Within SOGGA, Tl<sub>2</sub>ZrCl<sub>4</sub>Br<sub>2</sub> (space group C2/m, monoclinic) (remark: doubtful: it includes the strain energy of another functional's geometry) is found to have a formation energy of -1.41 eV atom⁻¹.